DFT results

r²SCAN gives PrScGe [#139] a C_abs/V of a small sphere in water (400–700 nm) of 16 μm²/μm³ and a C_abs/V of a small sphere in water (700–1350 nm) of 4.4 μm²/μm³.
r²SCAN gives Ba4Bi3InO12 [#229] a C_abs/V of a small sphere in water (400–700 nm) of 5.4 μm²/μm³ and a C_abs/V of a small sphere in water (700–1350 nm) of 24 μm²/μm³.
r²SCAN gives Zr2Pt2Ga [#15] a C_abs/V of a small sphere in water (400–700 nm) of 15 μm²/μm³ and a C_abs/V of a small sphere in water (700–1350 nm) of 4.4 μm²/μm³.
r²SCAN predicts that Zr2TiN3 [#71] has a C_abs/V of a small sphere in water (400–700 nm) of 54 μm²/μm³ and a C_abs/V of a small sphere in water (700–1350 nm) of 1.5 μm²/μm³.
r²SCAN gives YRh2Zn [#123] a C_abs/V of a small sphere in water (400–700 nm) of 13 μm²/μm³ and a C_abs/V of a small sphere in water (700–1350 nm) of 5.2 μm²/μm³.
r²SCAN predicts that Sr2AgIn3Sn4 [#115] has a C_abs/V of a small sphere in water (400–700 nm) of 12 μm²/μm³ and a C_abs/V of a small sphere in water (700–1350 nm) of 5.0 μm²/μm³.
r²SCAN gives BaAu2In2 [C2/m] a C_abs/V of a small sphere in water (400–700 nm) of 25 μm²/μm³ and a C_abs/V of a small sphere in water (700–1350 nm) of 4.8 μm²/μm³.
r²SCAN gives Ca2YAg2 [#127] a C_abs/V of a small sphere in water (400–700 nm) of 34 μm²/μm³ and a C_abs/V of a small sphere in water (700–1350 nm) of 5.4 μm²/μm³.
r²SCAN predicts that Hf3NbC4 [#166] has a C_abs/V of a small sphere in water (400–700 nm) of 13 μm²/μm³ and a C_abs/V of a small sphere in water (700–1350 nm) of 9.4 μm²/μm³.
r²SCAN predicts that Pd4Au3Ga [#139] has a C_abs/V of a small sphere in water (400–700 nm) of 20 μm²/μm³ and a C_abs/V of a small sphere in water (700–1350 nm) of 4.2 μm²/μm³.
r²SCAN predicts that EuMgPb2 [P4/mmm] has a C_abs/V of a small sphere in water (400–700 nm) of 20 μm²/μm³ and a C_abs/V of a small sphere in water (700–1350 nm) of 3.5 μm²/μm³.
r²SCAN predicts that Zr6PtAl2 [P-62m] has a C_abs/V of a small sphere in water (400–700 nm) of 14 μm²/μm³ and a C_abs/V of a small sphere in water (700–1350 nm) of 5.4 μm²/μm³.
r²SCAN predicts that Sr2Ni3AuSb4 [#115] has a C_abs/V of a small sphere in water (400–700 nm) of 21 μm²/μm³ and a C_abs/V of a small sphere in water (700–1350 nm) of 8.7 μm²/μm³.
r²SCAN gives Pd3PtCu12 [#123] a C_abs/V of a small sphere in water (400–700 nm) of 20 μm²/μm³ and a C_abs/V of a small sphere in water (700–1350 nm) of 4.8 μm²/μm³.
r²SCAN predicts that LaIr4In6 [I-42m] has a C_abs/V of a small sphere in water (400–700 nm) of 17 μm²/μm³ and a C_abs/V of a small sphere in water (700–1350 nm) of 6.9 μm²/μm³.
r²SCAN predicts that MgPdAl [#57] has a C_abs/V of a small sphere in water (400–700 nm) of 19 μm²/μm³ and a C_abs/V of a small sphere in water (700–1350 nm) of 4.1 μm²/μm³.
r²SCAN gives YPtSi [#62] a C_abs/V of a small sphere in water (400–700 nm) of 17 μm²/μm³ and a C_abs/V of a small sphere in water (700–1350 nm) of 8.0 μm²/μm³.
r²SCAN gives LaPt2As2 [#139] a C_abs/V of a small sphere in water (400–700 nm) of 19 μm²/μm³ and a C_abs/V of a small sphere in water (700–1350 nm) of 6.3 μm²/μm³.
r²SCAN gives NaYNiH6 [#216] a C_abs/V of a small sphere in water (400–700 nm) of 20 μm²/μm³ and a C_abs/V of a small sphere in water (700–1350 nm) of 7.2 μm²/μm³.
r²SCAN predicts that Y6AsP2S3 [C2/m] has a C_abs/V of a small sphere in water (400–700 nm) of 8.5 μm²/μm³ and a C_abs/V of a small sphere in water (700–1350 nm) of 32 μm²/μm³.
r²SCAN predicts that Li2NiSi3 [#194] has a C_abs/V of a small sphere in water (400–700 nm) of 11 μm²/μm³ and a C_abs/V of a small sphere in water (700–1350 nm) of 2.8 μm²/μm³.
r²SCAN predicts that PtTi6N4 [#63] has a C_abs/V of a small sphere in water (400–700 nm) of 19 μm²/μm³ and a C_abs/V of a small sphere in water (700–1350 nm) of 5.0 μm²/μm³.
r²SCAN predicts that YTaPd6 [#123] has a C_abs/V of a small sphere in water (400–700 nm) of 8.5 μm²/μm³ and a C_abs/V of a small sphere in water (700–1350 nm) of 2.1 μm²/μm³.
r²SCAN predicts that Sr2RhPt3Sb4 [#115] has a C_abs/V of a small sphere in water (400–700 nm) of 25 μm²/μm³ and a C_abs/V of a small sphere in water (700–1350 nm) of 6.6 μm²/μm³.